{"formula": "Cd3SeTe2", "sg": "P-4m2", "xc": "PBEsol", "minimum optical phonon frequency ω_min at the Γ point (imaginary modes negative) [cm-1]": 26.47, "lattice thermal conductivity at 300 K, averaged over x, y and z [W/mK]": 4.006, "lattice thermal conductivity perpendicular to the c axis at 300 K [W/mK]": 4.185, "κ_ph ∥ c at 300 K [W/mK]": 3.649, "mean κ_lat of the monoisotopic crystal at T = 300 K [W/mK]": 4.056}
{"formula": "trigonal Sr3STe2", "sg": "P-3m1", "xc": "PET-OMat-S (machine-learned potential)", "minimum optical phonon frequency ω_min at the Γ point (imaginary modes negative) [cm-1]": 63.92}
{"formula": "tetragonal BaSb2O6 (barium antimonate)", "sg": "P4/mmm", "case": "(001)-plane biaxial strain: +1%", "xc": "PET-OMAD-S (machine-learned potential)", "minimum optical phonon frequency ω_min at the Γ point (imaginary modes negative) [cm-1]": 83.80}
{"formula": "tetragonal La2CuGeAl6", "sg": "P4mm", "xc": "PBEsol", "minimum optical phonon frequency ω_min at the Γ point (imaginary modes negative) [cm-1]": 70.61, "ab-plane electron-phonon resistivity at 300 K [micro-ohm cm]": 33.02, "c-axis electron-phonon resistivity at 300 K [micro-ohm cm]": 23.11, "electron-phonon coupling constant λ": 0.312, "300 K electron mean free path [nm]": 7.678}
{"formula": "hexagonal PdAg5", "sg": "P-62m", "case": "same cell size and shape as Ag5In", "xc": "PET-OMAD-S (machine-learned potential)", "minimum optical phonon frequency ω_min at the Γ point (imaginary modes negative) [cm-1]": 68.65}
{"formula": "ScNi5Al4", "sg": "P4/mmm", "xc": "MACE-MPA-0 (machine-learned potential)", "minimum optical phonon frequency ω_min at the Γ point (imaginary modes negative) [cm-1]": 77.66}
{"formula": "monoclinic Y4S2TeSeH4", "sg": "C2/m", "xc": "r²SCAN", "minimum optical phonon frequency ω_min at the Γ point (imaginary modes negative) [cm-1]": 100.5, "average ε_∞": 7.778, "n_avg (long-wavelength limit, mean over directions)": 2.789}
{"formula": "B19 AuTi", "sg": "Pmma", "case": "(100)-plane biaxial strain: -2%", "xc": "PBEsol", "minimum optical phonon frequency ω_min at the Γ point (imaginary modes negative) [cm-1]": 72.48}
{"formula": "monoclinic CdMg3SSeTe2", "sg": "Cm", "xc": "PBEsol", "minimum optical phonon frequency ω_min at the Γ point (imaginary modes negative) [cm-1]": 52.31, "average ε_∞": 5.724, "n_avg (long-wavelength limit, mean over directions)": 2.393}
{"formula": "tetragonal ZrNbGe2As2", "sg": "P4mm", "case": "same cell size and shape as HfZrGe2As2", "xc": "HSE06", "minimum optical phonon frequency ω_min at the Γ point (imaginary modes negative) [cm-1]": 71.64}
{"formula": "tetragonal Al3Mn4Ge", "sg": "P4/mmm", "xc": "PBEsol", "minimum optical phonon frequency ω_min at the Γ point (imaginary modes negative) [cm-1]": 110.9}
{"formula": "tetragonal GaCr2", "sg": "I4/mmm", "xc": "r²SCAN", "minimum optical phonon frequency ω_min at the Γ point (imaginary modes negative) [cm-1]": 217.6}
{"formula": "TaNO", "sg": "I41md", "xc": "r²SCAN", "minimum optical phonon frequency ω_min at the Γ point (imaginary modes negative) [cm-1]": 99.46, "lattice thermal conductivity at 300 K, averaged over x, y and z [W/mK]": 13.39, "lattice thermal conductivity perpendicular to the c axis at 300 K [W/mK]": 16.63, "mean κ_lat of the monoisotopic crystal at T = 300 K [W/mK]": 13.40}
{"formula": "monoclinic ZrO2 (zirconia)", "sg": "C2/m", "xc": "r²SCAN", "minimum optical phonon frequency ω_min at the Γ point (imaginary modes negative) [cm-1]": 126.1, "average ε_∞": 3.939, "n_avg (long-wavelength limit, mean over directions)": 1.985, "measured": "ZrO2 (cubic, Fm-3m): refractive index 2.2536 (at 361.051 nm, 298 K, yttria-stabilised cubic zirconia); ZrO2 (phase not stated): electronic permittivity 4.8 (refractive index squared)"}
{"formula": "Pt3Al", "sg": "Pm-3m", "case": "+0.8% biaxial strain in the (110) plane", "xc": "CHGNet 0.3.0 (machine-learned potential)", "minimum optical phonon frequency ω_min at the Γ point (imaginary modes negative) [cm-1]": 50.25}
{"formula": "Sc3C", "sg": "R-3m", "xc": "MACE-MPA-0 (machine-learned potential)", "minimum optical phonon frequency ω_min at the Γ point (imaginary modes negative) [cm-1]": 61.58}
{"formula": "In2PAs", "sg": "R3m", "xc": "r²SCAN", "minimum optical phonon frequency ω_min at the Γ point (imaginary modes negative) [cm-1]": 38.77}
{"formula": "rhombohedral Sc2S3 (scandium(III) sulfide)", "sg": "R-3", "case": "at a pressure of 1.5 GPa", "xc": "r²SCAN", "minimum optical phonon frequency ω_min at the Γ point (imaginary modes negative) [cm-1]": 131.5, "average ε_∞": 7.067, "n_avg (long-wavelength limit, mean over directions)": 2.658, "birefringence (n_e − n_o)": -0.121}
{"formula": "FeSi2", "sg": "P4/mmm", "case": "-1% uniaxial strain along [001]", "xc": "HSE06", "minimum optical phonon frequency ω_min at the Γ point (imaginary modes negative) [cm-1]": 232.1}
{"formula": "Nb4Ir", "sg": "I4/m", "xc": "PBEsol", "minimum optical phonon frequency ω_min at the Γ point (imaginary modes negative) [cm-1]": 118.0}
{"formula": "coloradoite (mercury telluride)", "case": "uniaxial strain ε = +2% along [111]", "xc": "Stillinger-Weber (force field)", "minimum optical phonon frequency ω_min at the Γ point (imaginary modes negative) [cm-1]": 168.9}
{"formula": "orthorhombic Ga2InNAs2", "sg": "Imm2", "case": "[100], [001] shear strain component = +1.12%", "xc": "PBEsol", "minimum optical phonon frequency ω_min at the Γ point (imaginary modes negative) [cm-1]": 54.27}
{"formula": "monoclinic CoFI", "sg": "P21/m", "xc": "r2SCAN+rVV10", "minimum optical phonon frequency ω_min at the Γ point (imaginary modes negative) [cm-1]": 50.74}
{"formula": "tetragonal MoNbN", "sg": "P4/nmm", "case": "(001)-plane biaxial strain: +2%", "xc": "MACE-MPA-0 (machine-learned potential)", "minimum optical phonon frequency ω_min at the Γ point (imaginary modes negative) [cm-1]": 88.09}